We ran DFT (LDA) on BaY2S3 (P-3m1) and found that its density of states N(E) averaged over approximately EF ± 0.4 eV is 0.404 states/eV per atom. When a chlorine atom occupying a sulfur lattice site (ClS) (next to 2 Ag and 2 As) in Ag2AsS3 (Cm, #8) (on 1 of 15 sublattice sites) is calculated with DFT-r2SCAN, the density of states N(E) averaged over approximately EF ± 0.4 eV is 0.007 states/eV per atom. When a neutral P vacancy in Ti4P3 (I-43d) (28-atom cell) is calculated with DFT-HSE06, the density of states N(E) averaged over approximately EF ± 0.4 eV is 0.428 states/eV per atom. When Fe substituting for In in CaLa2InO (P2/m) (1 in 6) is calculated with DFT-r2SCAN, the density of states N(E) averaged over approximately EF ± 0.4 eV is 0.547 states/eV per atom, the DOS spin polarization near EF is -2.43 %, the net spin magnetic moment per cell is 1.73 μ_B and the largest local spin magnetic moment μ_spin is 3.267 μ_B. When Y6PSe3S2 (C2/m, #12) is calculated with DFT-HSE06, the density of states N(E) averaged over approximately EF ± 0.4 eV is 0.315 states/eV per atom. We ran HISS on a neutral Cu-on-Co antisite in Nb2Co3Cu (R-3m) (24-atom cell) and found that its density of states N(E) averaged over approximately EF ± 0.4 eV is 0.654 states/eV per atom. When a neutral boron-on-carbon antisite (BC) in LaB2C (R-3m, #166) (calculated in a cell of 48 atoms) is calculated with DFT-r2SCAN, the density of states N(E) averaged over approximately EF ± 0.4 eV is 0.278 states/eV per atom. We ran MVS on famatinite-type Cu3AsSe4 (remark: doubtful: the average over energy may be far from the value at the Fermi level itself, and can even change the other way) and found that its density of states N(E) averaged over approximately EF ± 0.4 eV is 0.274 states/eV per atom. When ZrNbNiP (P2_1/m, #11) is calculated with DFT-r2SCAN, the density of states N(E) averaged over approximately EF ± 0.4 eV is 0.688 states/eV per atom. When Hf2VIn (P4/mmm, #123) is calculated with DFT-r2SCAN, the density of states N(E) averaged over approximately EF ± 0.4 eV is 1.038 states/eV per atom. When a barium atom occupying a strontium lattice site (BaSr) in SrSi2 (strontium disilicide) (R-3m, #166) (on 1 of 8 sublattice sites) is calculated with OFR2, the density of states N(E) averaged over approximately EF ± 0.4 eV is 0.186 states/eV per atom. We ran DFT-PBEsol on a neutral boron vacancy (VB) in Sc3BC3 (P4/mmm, #123) (calculated in a cell of 28 atoms) and found that its density of states N(E) averaged over approximately EF ± 0.4 eV is 0.339 states/eV per atom. When a zirconium atom occupying a hafnium lattice site (ZrHf) (9-fold site) in Hf3Ni2Ge3 (Cmcm, #63) (dopant: Zr, 16.7%) is calculated with DFT-HSE06, the density of states N(E) averaged over approximately EF ± 0.4 eV is 0.368 states/eV per atom. When the neutral boron interstitial (B(i)) in Zr3NiAuCuAl3 (P3, #143) (calculated in a cell of 27 atoms) is calculated with MS-B86bl, the density of states N(E) averaged over approximately EF ± 0.4 eV is 0.511 states/eV per atom. When Hf3STe5 (P3m1, #156) is calculated with HSE06+D3(BJ), the density of states N(E) averaged over approximately EF ± 0.4 eV is 0.115 states/eV per atom. We ran DFT-PBEsol on a silicon atom occupying a gallium lattice site (SiGa) in Ba2Mg6Ga3 (P31m, #157) (on 1 of 9 sublattice sites) and found that its density of states N(E) averaged over approximately EF ± 0.4 eV is 0.644 states/eV per atom.